Simulation summary

## Zr2VFe3 [R-3m], at 4 GPa
DFT-r2SCAN results
remark: doubtful
lowest zone-centre optic mode frequency (negative when imaginary): 159.8 1/cm

## tetragonal AgCuIn2Te4 [I-4, no. 82]
DFT-r2SCAN results
lowest zone-centre optic mode frequency (negative when imaginary): 39.80 1/cm

## YAuGa [P63mc], on the lattice of YAuSi
MACE-MPA-0 (machine-learned potential) results
lowest zone-centre optic mode frequency (negative when imaginary): 62.33 1/cm

## orthorhombic Ag3Ni5 [Cmmm, no. 65]
DFT-PBEsol results
lowest zone-centre optic mode frequency (negative when imaginary): 79.88 1/cm

## tetragonal Cs2SnTe4Zn [I-42m, no. 121]
DFT-r2SCAN results
lowest zone-centre optic mode frequency (negative when imaginary): 39.66 1/cm

## cubic AlCu [Pm-3m, no. 221], under biaxial strain of +1.6% in the (001) plane
BEEF-vdW results
lowest zone-centre optic mode frequency (negative when imaginary): 242.8 1/cm

## BeZn2CdSeTe3 [Pm], at 2 GPa
DFT-r2SCAN results
lowest zone-centre optic mode frequency (negative when imaginary): 35.01 1/cm
direction-averaged optical dielectric constant: 7.259
static refractive index n(0) averaged over directions: 2.694

## rhombohedral N2O2Pt [R-3m, no. 166]
SevenNet-l3i5+D3(BJ) (machine-learned potential) results
lowest zone-centre optic mode frequency (negative when imaginary): -125.3 1/cm

## tetragonal Ag4SbSn [P4/mmm, no. 123]
PET-MAD-S 1.6 (machine-learned potential) results
lowest zone-centre optic mode frequency (negative when imaginary): 44.09 1/cm

## Fe2RuIn3 [P4/mmm]
SevenNet-l3i5 (machine-learned potential) results
lowest zone-centre optic mode frequency (negative when imaginary): 65.18 1/cm

## hexagonal AsBiCa2Cu2 [P-6m2, no. 187]
DFT-HSE06 results
lowest zone-centre optic mode frequency (negative when imaginary): 29.18 1/cm

## tetragonal CFe6Ga2 [P4/mmm, no. 123]
MACE-MPA-0 (machine-learned potential) results
lowest zone-centre optic mode frequency (negative when imaginary): 125.4 1/cm